Crystal & Symmetry & Case & Functional & Remark & Result \\
\hline
tetragonal TiAlN$_2$ & I4$_1$/amd, tetragonal & vacancy-mediated migration of Co, ordered alloy, substitutional on the N site, paired with a N vacancy & PBEsol on r²SCAN geometries & the same calculation in r2SCAN missed its lab check; a lower path may be missing; diffusion in real samples may be far faster & activation energy of diffusion with equilibrium vacancies (against N2) 6.16 eV \\
a free-standing (001) film of 2 cation layers cut from polar orthorhombic (Pca21) Hf0.5Zr0.5O2 & - & polar axis c, Hf and Zr in alternate planes, with 2 H2O taken up on each face per 26 Å² cell & HSE06 on r²SCAN+rVV10 geometries & this method missed its lab check; it may have no barrier to the lower form; sensitive to the arrangement of H; only metastable; the k-mesh can miss a band edge & ionisation energy (from the bulk band edge, polarization's positive face) 6.30 eV; ionisation energy (from the bulk band edge, polarization's negative face) 6.67 eV \\
free-standing (101)-cut membrane of rutile-structured SnO$_2$ (P42/mnm) comprising 6 cationic layers & - & double-sided NH$_3$ adsorption, 1 per side per 27 Å² cell & LDA on r²SCAN+rVV10 geometries & not checked against measurements; sensitive to the arrangement of H & magnitude of the difference between its faces' vacuum levels 0.00 eV \\
gas-phase reaction WOI3 → WI3 + O & - & - & a collision-limit estimate on PBE0-D3(BJ) with Lindemann falloff & not checked against measurements & log10 of an upper bound on the rate constant in s⁻¹ (300 °C, in 100 Pa of N2) -43.6 \\
reaction Ti(N(CH3)2)2* → Ti(N(CH3)2)* + N(CH3)2* on Si-terminated C54-TiSi2(111) & - & - & rev-vdW-DF2 & this method puts whole depositions too far uphill & reaction energy (each species adsorbed separately) -0.05 eV \\
Si$_{40}$O$_{40}$N$_{18}$C$_{10}$H$_{14}$ model of amorphous SiOCN with 11 at.% hydrogen & - & reaction Si-C + NH3 → Si-NH2 + H-C of one molecule with one Si-C bond, attack on Si bonded to 1 O and 3 C, cleaving one typical 1.84 Å bond to C that carries 2 H and 2 Si, at 105°, 109° and 114° to that bond & PBE0-D3(BJ) on r²SCAN+rVV10 geometries & the glass is a bond-switching model & calculated gap of the cell at Γ (before the molecule comes) 6.46 eV; calculated gap of the cell at Γ (with the molecule beside it, before it reacts) 6.30 eV; calculated gap of the cell at Γ (at the transition state) 5.44 eV; calculated gap of the cell at Γ (in the product) 6.49 eV \\
gas-phase dissociative electron attachment e⁻ + C2F5CH=CH2 → C2F5 + C2H3⁻ & - & parent molecule: 3,3,4,4,4-pentafluoro-1-butene & ωB97M-V//ωB97X-D3(BJ) & not checked against measurements & thermochemical threshold energy at 0 K 3.87 eV \\
gas-phase dissociation AlMe2(iPr) → AlMe2 + iPr & - & - & B2GP-PLYP-D3(BJ)//ωB97X-D3(BJ) & not checked against measurements & bond dissociation energy at 0 K 3.00 eV \\
dimerized (100) face of Si$_{0.5}$Ge$_{0.5}$, each dimer carrying OH on its silicon atom and H on its germanium atom, with the OH groups zigzagging from side to side along the row & - & Mo atom (bonded to 2 O and 2 Cl, and to O of the surface) of intact adsorbed MoO2Cl2, at a coverage of 0.82/nm² & PBEsol ΔSCF on r²SCAN+rVV10 geometries & its lab check passed, but had no case like this; one random arrangement of the alloy; its calibration, in a metal, may not carry over; at best metastable, as a reacted form is lower; less sure, as electrons probably drifted into a level that the hole pulls down; functionals disagree widely; less sure for a transition metal in a compound & core-level Mo 3d5/2 binding energy (from the vacuum level of the adsorbate-free surface, calibrated to one measured line) 235.74 eV \\
hydroxylated monoclinic HfO$_2$ ($\bar{1}$11) facet with 2.3 terminal OH and 2.3 μ-OH groups per nm² & - & surface O atom (bonded to H and 2 Hf; 0.3 Å below the adsorbate-free surface's top heavy atom) beside the adsorbed product of the step O-H* + Ru(EtCp)2 → O-Ru(EtCp)* + EtCpH, at a coverage of 0.76/nm² & r²SCAN on r²SCAN+rVV10 geometries & the product may have lower forms & Bader charge of O (ground state) -1.31 e; Bader charge of O (with the core hole, counting its charge) -0.81 e \\
initially bare Si(100), with buckled dimers (p(2×2)), then modified (added HBr: 0.8 per nm²) & - & recoil ejection of Br from the surface, kick along the outward normal to the Br atom, which has 1 Br-Si bond to the surface and is outermost, 1.18 nm² cell at 0 K & r²SCAN & - & length of its Br-Si bond to the surface (before the kick) 2.25 Å; Bader charge of the kicked Br (before the kick) -0.67 e \\
bare TiN(100) & - & Sn atom (in C6H18N3Sn; bonded to 3 N, and to Ti of the surface) of reacted Sn(NMe2)4 (split into C6H18N3Sn (on Ti) and C2H6N (on Ti)), coverage 0.86 per nm² & r²SCAN+rVV10 & other products may be lower & shortest bond length Sn-N 2.07 Å; longest bond length Sn-N 2.27 Å; bond length Sn-Ti (to the surface) 2.82 Å; height above the adsorbate-free surface's top heavy atom 2.5 Å \\
CH$_3$NHCHCH$_2$ adsorbed on the Rh (111) facet & - & - & rev-vdW-DF2 & - & zero-point energy change on adsorption 0.06 eV; net Bader charge on the adsorbate 0.10 e; work function change on adsorption (one adsorbate per 1.01 nm²) -1.24 eV; highest harmonic wavenumber of the adsorbate 3313 cm-1 \\
gas-phase reaction [LiF]2 → 2 LiF & - & - & a collision-limit estimate on ωB97M-V//PBE0-D3(BJ) & not checked against measurements & log10 of an upper bound on the high-pressure rate constant in s⁻¹ (200 °C) -10.6; log10 of an upper bound on the high-pressure rate constant in s⁻¹ (300 °C) -5.9; log10 of an upper bound on the high-pressure rate constant in s⁻¹ (400 °C) -2.5 \\
bcc-Mo bicrystal, asymmetric Σ23 (5 $\bar{1}$4 3)/($\bar{5}$ $\bar{1}$3 6), 40.5°, with O interstitial at the boundary & - & position 36 in the MLIP stability order of 86 sites (most stable = 1), coverage of 0.66 solute atoms per nm² & r²SCAN & not checked against measurements & segregation energy from its most stable site in bulk Mo (negative if bound) -1.69 eV \\
oxygen-vacancy–fluorine complex near the interface of an amorphous SiO$_2$ film on amorphous InGaZnO$_4$ & - & d$_{int}$ = 0.3 Å (in a-SiO$_2$, from interface #1) & HISS & one site in one model; not checked against measurements & binding energy (positive if bound) relative to a free F atom (charge +1 before and after) 6.78 eV; binding energy (positive if bound) relative to a free F atom (Fermi level at the CBM of amorphous InGaZnO4) 6.24 eV \\